First-principles data

NaLiZnGeSe4 (Pc)
functional: r²SCAN
remark: doubtful: the cell and its end members may not have kept one structure
energy of mixing from Li2ZnGeSe4 and Na2ZnGeSe4 in the Pc structure: 20.84 meV/atom